Simulation summary

compound	space group	case	functional	result
SrCuInSe3	P21/m	(010)-oriented surface, 8.1 Å thick film	HISS+SOC	theoretical lowest direct band-gap energy E_dir 2.585 eV
Li2O	P42/mnm	(001)-oriented surface, 4.6 Å thick film	optB88-vdW	theoretical lowest direct band-gap energy E_dir 2.824 eV
InSb3S2Te4	P1	2D form, 2-layer-thick film	optB86b-vdW	theoretical lowest direct band-gap energy E_dir 0.687 eV
Cs2HgSnTe4	I-42m	-	HSE	theoretical lowest direct band-gap energy E_dir 1.978 eV; directional harmonic mean hole mass ⟨1/m_h*⟩⁻¹ 0.593 m_0